* 6-atom Au cluster on TiN(111) capped by 1 ML F occupying the N sites of the following layer, best structure from the search, no reaction with the substrate: RPBE (remark: the same calculation in r2SCAN+rVV10 missed its lab check; a larger cell may hold a lower, longer shape; rests on an intact structure that is metastable against reacting with the surface; an idealized termination) fragmentation energy into adsorbed clusters of 4 and 2 atoms 2.52 eV, fragmentation energy into adsorbed clusters of 3 and 3 atoms 3.33 eV
* a 6-atom Sn cluster on α-cristobalite SiO2(101) with 2.4 OSiMe3 and 2.4 OH per nm², lowest form found, unreacted with the surface: PBEsol (remark: the same calculation in r2SCAN+rVV10 missed its lab check; may include a change of the surface itself; includes a change of depth between the clusters) fragmentation energy into adsorbed clusters of 4 and 2 atoms 4.22 eV
* Fe_6 cluster supported on a WS$_2$ monolayer, best structure from the search, no reaction with the substrate: r2SCAN+rVV10 (remark: this method missed its lab check; rests on an intact structure that is metastable against reacting with the surface) fragmentation energy into adsorbed clusters of 4 and 2 atoms 3.11 eV, fragmentation energy into adsorbed clusters of 3 and 3 atoms 3.59 eV